Calculated properties

We ran DFT (r2SCAN) on Ti2PSe in R3m and found that its resistivity–mean free path product along the worst axis is 13.3 ×10⁻¹⁶ Ω m².